monoclinic Co3PdTe8 in C2/m, +0.8% uniaxial deformation along [010] by DFT-r2SCAN -> density of states within about 0.4 eV of the Fermi energy 0.462 states/eV per atom, energy relative to the unstrained structure 0.437 meV per atom, uniaxial normal stress (compression negative) 0.603 GPa
orthorhombic TiSnTe4 in Cmc21 by rev-vdW-DF2 -> density of states within about 0.4 eV of the Fermi energy 0.315 states/eV per atom